According to DFT (r2SCAN), δ-Y₂S₃ has a magnetic moment of 0.00 Bohr magnetons per atom.
At the DFT (r2SCAN) level, Ru₃Os (space group P6₃/mmc) shows a magnetic moment of 0.00 Bohr magnetons per atom.
According to r2SCAN+U, Ag₂ZnMnO₄ (space group P2/m) has a magnetic moment of 0.00 Bohr magnetons per atom.
According to r2SCAN+U, CoSO₄ (space group Cmcm) has a magnetic moment of 0.00 Bohr magnetons per atom.
According to DFT (r2SCAN), Ba₃RuO₆ (space group P2₁/c) has a magnetic moment of 0.00 Bohr magnetons per atom.
According to DFT (r2SCAN), Ni₂AgSi₄ (space group R-3m) has a magnetic moment of 0.00 Bohr magnetons per atom.
According to DFT (r2SCAN), Y₅Al₂O₂ (space group Imma) has a magnetic moment of 0.00 Bohr magnetons per atom.
At the r2SCAN+rVV10 level, Cs₂PdBi₂ (space group Cmcm) shows a magnetic moment of 0.00 Bohr magnetons per atom.
At the DFT (r2SCAN) level, Fe₃Ir₈ (space group C2/m) shows a magnetic moment of 0.29 Bohr magnetons per atom.
According to DFT (r2SCAN), ordered ZnSnSb₀.₅P₁.₅ (space group C2) has a magnetic moment of 0.00 Bohr magnetons per atom.
According to r2SCAN+U, MgTi₂O₄ (space group P4₁) has a magnetic moment of 0.00 Bohr magnetons per atom.
According to DFT (r2SCAN), KAsO₃ (space group P-1) has a magnetic moment of 0.00 Bohr magnetons per atom.
At the DFT (r2SCAN) level, BeGa₂O₄ (space group P2₁/m) shows a magnetic moment of 0.00 Bohr magnetons per atom.
According to r2SCAN+rVV10, RbCrSnS4 (space group Pm) has a magnetic moment of 0.00 Bohr magnetons per atom.
At the DFT (PBEsol) level, ScTiAs (space group P4/nmm) shows a magnetic moment of 0.00 Bohr magnetons per atom.
According to DFT (r2SCAN), Cu₆InO₈ (space group Fm-3m) has a magnetic moment of 0.06 Bohr magnetons per atom.
According to DFT (r2SCAN), TiVGaC (space group P-3m1) has a magnetic moment of 0.00 Bohr magnetons per atom.
At the hybrid DFT (HSE06) level, In₂HfS₃ (space group P2₁/m) shows a magnetic moment of 0.00 Bohr magnetons per atom.
According to r2SCAN+rVV10, ordered ZnTe₀.₂Se₀.₈ (space group I-4) has a magnetic moment of 0.00 Bohr magnetons per atom.
According to r2SCAN+U, NiMnTiO₄ (space group P4₃22) has a magnetic moment of 0.43 Bohr magnetons per atom.
At the DFT (r2SCAN) level, Li2MgSi (space group P-43m) shows a magnetic moment of 0.00 Bohr magnetons per atom.
According to r2SCAN+rVV10, YZnPO (space group R-3m) has a magnetic moment of 0.00 Bohr magnetons per atom.
At the DFT (r2SCAN) level, Ni₈Ir₃ (space group C2/m) (remark: the magnetic order is undecided) shows a magnetic moment of 0.62 Bohr magnetons per atom.
At the r2SCAN+U level, cordylite (NaBaCe₂(CO₃)₄F) (remark: the magnetic order is undecided) shows a magnetic moment of 0.10 Bohr magnetons per atom.